{"compound": "surface decomposition of SiHCH₃* to SiCH₃* + H* on the Si termination of TaSi₂(10-12)", "method": "r2SCAN+rVV10//rev-vdW-DF2", "remark": "not checked against measurements; the surface itself rearranges", "reaction energy (each species adsorbed separately) [eV]": -0.22}
{"compound": "bilayer-stepped 4H-SiC(0001), otherwise H-saturated", "system": "reaction SiH2Cl* + H* → SiH2* + HCl(g) (elimination from an adsorbed fragment; the group's Cl leaves with the other site's H, and its Si atom bonds to that site) at two neighbouring atoms of a step's edge (C-SiH2Cl and C-H), 2.62 nm² surface cell", "method": "HSE06-D3(BJ)//r2SCAN+rVV10", "remark": "not checked against measurements; the reference surface relaxed to a lower form", "reaction energy (to the separated products) [eV]": 3.31, "reaction energy (to the adsorbed products, before desorption) [eV]": 3.05, "desorption energy of the gaseous product [eV]": 0.26}
{"compound": "surface reaction SiH(CH₃)₃_ads → Si(CH₃)₃_ads + H_ads on single-crystal Cu(111)", "method": "RPBE//rev-vdW-DF2", "remark": "not checked against measurements", "reaction energy (each species adsorbed separately) [eV]": 0.16}
{"compound": "hydroxylated SiO₂(101) in the α-cristobalite phase with 4.9 single (Q³) silanol sites per nm²", "system": "reaction OH* + aniline → NHPh* + H2O, 1.63 nm² supercell", "method": "r2SCAN+rVV10", "remark": "not checked against measurements", "reaction energy (from the separated reactants to the adsorbed products) [eV]": 0.08, "reaction energy (from the separated reactants to the separated products) [eV]": 0.70, "reaction energy (from the separated reactants to the separated products, with the surface annealed) [eV]": 0.17, "desorption energy of the gaseous product [eV]": 0.62}
{"compound": "clean Mo(110)", "system": "reaction HfCl4 → HfCl3* + Cl* at a full inhibitor layer of pyridine (bound by pyridine → C5H4N* + ½ H2; 4.6 per nm²), 1.54 nm² supercell", "method": "rev-vdW-DF2//r2SCAN+rVV10", "remark": "not checked against measurements; other bonds change too", "reaction energy (from the separated reactants to the adsorbed products) [eV]": -0.31}
{"compound": "the reaction cyclo[CH(SiH3)CHCHCHCH]* → cyclo[CH(SiH2)CHCHCHCH]* + H* on Ru/Si-terminated CsCl-type RuSi(110)", "method": "optB88-vdW//rev-vdW-DF2", "remark": "not checked against measurements", "reaction energy (each species adsorbed separately) [eV]": -0.05}
{"compound": "non-crystalline HfO₂ with 6.7 surface OH groups per square nanometer", "system": "reaction [C4H9S]* + MoO2Cl2 → Cl* + [C4H9S]MoO2Cl at a full inhibitor layer of butanethiol (bound by BuSH + OH* → C4H9S* + H2O; 3.3 per nm²), less one molecule per cell,, 1.19 nm² supercell", "method": "optB88-vdW//r2SCAN+rVV10", "remark": "not checked against measurements; one patch of a glass that a learned potential made", "reaction energy (from the separated reactants to the adsorbed products) [eV]": -0.87, "reaction energy (from the separated reactants to the separated products) [eV]": 0.21}
{"compound": "breakup of surface-bound HCOOH into adsorbed HCO and OH fragments on the (111) face of rhodium already carrying 3.0 CH₂CHCH₂ per square nanometer", "system": "surface cell area 1.01 nm²", "method": "r2SCAN+rVV10//rev-vdW-DF2", "remark": "not checked against measurements; the slab's lower magnetic state isn't used", "reaction energy (each species adsorbed separately) [eV]": -0.41}
{"compound": "non-crystalline TiO₂ with 4.1 surface OH groups per square nanometer", "system": "reaction [C5H13O2Si]* + Ru(tmm)(CO)3 → [C5H13O2Si]Ru(tmm)(CO)2* + CO (Ru(tmm)(CO)3 = tricarbonyl(trimethylenemethane)ruthenium) at a full inhibitor layer of trimethoxy(propyl)silane (bound by Si(nPr)(OMe)3 + H* → SiC5H13O2* + CH4O; 2.0 per nm²), 1.46 nm² supercell", "method": "rev-vdW-DF2//r2SCAN+rVV10", "remark": "not checked against measurements; one patch of a glass that a learned potential made", "reaction energy (from the separated reactants to the adsorbed products) [eV]": 0.85, "reaction energy (from the separated reactants to the separated products) [eV]": 1.03}
{"compound": "conversion of MoO₂(NH₂)Cl* and H* to MoO₂(NH₂)* and HCl* on the mixed Mo–N termination of β-Mo₂N(001)", "method": "optB88-vdW//rev-vdW-DF2", "remark": "this method puts whole depositions too far uphill", "reaction energy (each species adsorbed separately) [eV]": 2.40}
{"compound": "surface reaction Rh(CH₃)F₅_ads → RhF₅_ads + CH₃_ads at the Al/Rh-terminated (110) surface of RhAl", "method": "r2SCAN+rVV10//rev-vdW-DF2", "remark": "this method puts whole depositions too far uphill", "reaction energy (each species adsorbed separately) [eV]": -1.49}
{"compound": "reaction CH₃C(C)CHC(CH₃)CH₂O* + O* → CH₃C(C)CHC(CH₃)CHO* + OH* on the Ru(0001) surface", "method": "rev-vdW-DF2", "remark": "not checked against measurements", "reaction energy (each species adsorbed separately) [eV]": 0.38}
{"compound": "the reaction CNH2* → NH2* + C* on Si-terminated tetragonal MoSi2(112)", "method": "optB88-vdW//rev-vdW-DF2", "remark": "not checked against measurements; the surface itself rearranges", "reaction energy (each species adsorbed separately) [eV]": -0.35}
{"compound": "reaction ZrCl3* → ZrCl2* + Cl* on Si-terminated ZrSi2(021) (axes c < a < b)", "method": "rev-vdW-DF2", "remark": "this method puts whole depositions too far uphill", "reaction energy (each species adsorbed separately) [eV]": 0.00}
{"compound": "bond-breaking step that turns adsorbed Ti(NH₃)Br₂ into adsorbed Ti(NH₂)Br₂ plus hydrogen adatom on N/Ti-terminated TiN(100)", "method": "optB88-vdW//rev-vdW-DF2", "remark": "this method puts whole depositions too far uphill", "reaction energy (each species adsorbed separately) [eV]": -0.47}
{"compound": "Cu₂O(100) with 5.6 bridging OH per 100 Å² (model for the native oxide on copper)", "system": "reaction O-H* + MoO2Br2 → O-MoO2Br* + HBr, 1.43 nm² supercell", "method": "rev-vdW-DF2//r2SCAN+rVV10", "remark": "not checked against measurements", "reaction energy (from the separated reactants to the adsorbed products) [eV]": -0.76, "reaction energy (from the separated reactants to the separated products) [eV]": -0.36, "desorption energy of the gaseous product [eV]": 0.39}
{"compound": "surface reaction HCOOH_ads → CHOH_ads + O_ads on single-crystal W(110)", "method": "r2SCAN+rVV10//rev-vdW-DF2", "remark": "not checked against measurements", "reaction energy (each species adsorbed separately) [eV]": -1.36}
{"compound": "otherwise H-covered Si(001)-2×1", "system": "reaction SiH2CH3* + H* → SiH2* + CH4(g) (elimination from an adsorbed fragment; the group's CH3 leaves with the other site's H) at neighbouring atoms of two dimers in one row (Si-SiH2CH3 and Si-H), 2.36 nm² cell", "method": "RPBE//r2SCAN+rVV10", "remark": "not checked against measurements; the path's product lies well above the lowest", "reaction energy (to the separated products) [eV]": 2.17, "reaction energy (to the adsorbed products, before desorption) [eV]": 2.24, "desorption energy of the gaseous product [eV]": -0.07}
{"compound": "transfer of one CH₃CH(CH₃)O ligand from adsorbed Al(CH₃CH(CH₃)O)Cl₂ to the Al-terminated γ-TiAl(110) surface to leave adsorbed AlCl₂", "method": "r2SCAN+rVV10//rev-vdW-DF2", "remark": "this method puts whole depositions too far uphill; the slab's lower magnetic state isn't used", "reaction energy (each species adsorbed separately) [eV]": 0.48}
{"compound": "otherwise H-covered Ge(001)-2×1", "system": "reaction Ge2H6(g) → GeH3* + GeH3* (dissociative adsorption) at the two atoms of one dimer (bare Ge and bare Ge), 2.56 nm² cell", "method": "rev-vdW-DF2//r2SCAN+rVV10", "remark": "not checked against measurements; other bonds change too; the product isn't quite the equation's", "reaction energy (from the separated reactants to the product) [eV]": -0.41}
{"compound": "amorphous WO₃, OH coverage 4.1 nm⁻² (native WOx model)", "system": "reaction pyridine → C5H5N(H)* (in which the surface's O-H bond parts, with what it took from the surface in brackets), 1.46 nm² supercell", "method": "optB88-vdW//r2SCAN+rVV10", "remark": "not checked against measurements; one patch of a glass that a learned potential made", "reaction energy (from the separated reactants to the adsorbed products) [eV]": -1.47}
{"compound": "amorphous Si₃N₄ with 4.3×10¹⁴ cm⁻² NH₂ and 4.3×10¹⁴ cm⁻² NH", "system": "reaction [C4H8O]* + Mo(CO)6 → [C4H8O]Mo(CO)5* + CO at a full inhibitor layer of butanal (bound by butanal → C4H8O*; 0.9 per nm²), 1.16 nm² supercell", "method": "ωB97M-V//r2SCAN+rVV10", "remark": "not checked against measurements; its edge-sharing tetrahedra may be unusually reactive; one patch of a glass that a learned potential made; the separated products may be too high; the slab has a lower form", "reaction energy (from the separated reactants to the separated products) [eV]": 1.43}
{"compound": "the reaction Ir(acac)(CO)* → Ir(acac)* + CO* on Ir(211)", "system": "acac: acetylacetonate", "method": "rev-vdW-DF2", "remark": "this method puts whole depositions too far uphill", "reaction energy (each species adsorbed separately) [eV]": -0.35}
{"compound": "decomposition of Si₃H₈* to SiH₃SiH₂SiH₂* and H* on the Sc/Si-terminated (010) surface of ScSi indexed with c < a < b", "method": "RPBE//rev-vdW-DF2", "remark": "not checked against measurements; the program warned about an electronic state", "reaction energy (each species adsorbed separately) [eV]": -0.54}
{"compound": "amorphous Ta2O5 with 4.7 OH per nm²", "system": "reaction SiMe3(NMe2) → SiC5H15N(H)* (in which the surface's O-H bond parts, with what it took from the surface in brackets; SiMe3(NMe2) = (dimethylamino)trimethylsilane), 1.27 nm² cell", "method": "HSE06-D3(BJ)//r2SCAN+rVV10", "remark": "not checked against measurements; one patch of a glass that a learned potential made; the slab has a lower form", "reaction energy (from the separated reactants to the adsorbed products) [eV]": -1.56}
{"compound": "Si₀.₅Ge₀.₅(100)(2×1) with one H per dimer atom", "system": "etch step H(g) → H (on its neighbour Si), with the surface's Si-Si parted (the first reaction of H• near the Ge-Si dimer bond of (*Ge)2(*SiH)GeH), 1.22 nm² surface cell", "method": "HSE06-D3(BJ)//r2SCAN+rVV10 with a ωB97M-V cluster correction", "remark": "not checked against measurements; one random arrangement of the alloy", "reaction energy (from the separated reactants to the product) [eV]": -1.01}
{"compound": "surface reaction CHCC_ads → CH_ads + C2_ads at the Al/Ni-terminated (110) surface of NiAl", "method": "optB88-vdW//rev-vdW-DF2", "remark": "not checked against measurements", "reaction energy (each species adsorbed separately) [eV]": 0.02}
{"compound": "surface reaction CHCHCHC_ads → CCHCHC_ads + H_ads on single-crystal Co(0001)", "method": "optB88-vdW//rev-vdW-DF2", "remark": "not checked against measurements", "reaction energy (each species adsorbed separately) [eV]": -0.07}
{"compound": "hydroxylated monoclinic ZrO₂ (-111) surface with a bridging OH density of 4.5 nm⁻²", "system": "reaction O-H* + MoCl5 → O-MoCl4* + HCl at a full inhibitor layer of aniline (bound by aniline + OH* → C6H6N* + H2O; 2.3 per nm²), 1.33 nm² supercell", "method": "optB88-vdW//r2SCAN+rVV10", "remark": "not checked against measurements", "reaction energy (from the separated reactants to the adsorbed products) [eV]": -0.94}
{"compound": "decomposition of SiBrI* into SiBr* and I* over Si/Ti-terminated TiSi₂(131) in the C54 phase (lattice constants ordered a < b < c)", "method": "rev-vdW-DF2", "remark": "not checked against measurements; a bond is so stretched that an adsorbate may be little more than its pieces", "reaction energy (each species adsorbed separately) [eV]": 0.34}
{"compound": "AlH(CH₃)₂Cl* → AlH(CH₃)₂* + Cl* on the Al-terminated θ-CuAl₂(001) surface", "method": "optB88-vdW//rev-vdW-DF2", "remark": "this method puts whole depositions too far uphill; an adsorbate has partly split", "reaction energy (each species adsorbed separately) [eV]": 0.10}
{"compound": "surface decomposition of SiCl₂CH₃* to SiClCH₃* + Cl* on the Si termination of NbSi₂(10-12)", "method": "optB88-vdW//rev-vdW-DF2", "remark": "not checked against measurements", "reaction energy (each species adsorbed separately) [eV]": -0.30}